At the r2SCAN+rVV10 level, Os-doped 2H-MoSe2 (P63/mmc) with 4.17% of Mo sites substituted (6.7×10²⁰ cm⁻³) (bulk layered crystal, periodic array of neutral dopants, at the undoped r2SCAN+rVV10 lattice, site symmetry mm2) (remark: not checked against measurements; another form is close in energy, and other methods may prefer it) shows a lattice strain along c if the cell were freed of -0.080 %, a lattice strain perpendicular to c if the cell were freed of 0.083 %, a linear lattice strain per dopant density of 0.43 Å³ and a calculated change in the band gap from the dopants' lattice strain alone of -0.005 eV.

At the r²SCAN level, Si3Ge (P-4m2) with Al on 0.521% of the Si sites (1.9×10²⁰ cm⁻³) (ordered alloy, periodic array of neutral dopants, site beside 2 Si and 2 Ge, at the undoped r2SCAN lattice, site symmetry mm2) (remark: not checked against measurements; another form is close in energy, and other methods may prefer it) shows a lattice strain along c if the cell were freed of 0.040 %, a lattice strain perpendicular to c if the cell were freed of 0.026 %, a linear lattice strain per dopant density of 1.62 Å³ and a calculated change in the band gap from the dopants' lattice strain alone of 0.001 eV.

According to r²SCAN, ZnO (P63mc) with Ta on 1.39% of the Zn sites (5.9×10²⁰ cm⁻³) (periodic array of neutral dopants, at the undoped r2SCAN lattice, site symmetry 3m) (remark: not checked against measurements; another form is close in energy, and other methods may prefer it) has a lattice strain along c if the cell were freed of 1.027 %, a lattice strain perpendicular to c if the cell were freed of -0.042 %, a linear lattice strain per dopant density of 5.35 Å³ and a calculated change in the band gap from the dopants' lattice strain alone of -0.027 eV.

At the r²SCAN level, InGaZnO4 (R3m) with [Hf_In] = 4.9×10²⁰ cm⁻³ (4% of all In sites) (crystal with Ga and Zn in separate layers, periodic array of neutral dopants, at the undoped r2SCAN lattice, site symmetry 3m) (remark: not checked against measurements; another form is close in energy, and other methods may prefer it) shows a lattice strain along c if the cell were freed of 0.083 %, a lattice strain perpendicular to c if the cell were freed of 0.050 %, a linear lattice strain per dopant density of 1.25 Å³ and a calculated change in the band gap from the dopants' lattice strain alone of -0.008 eV.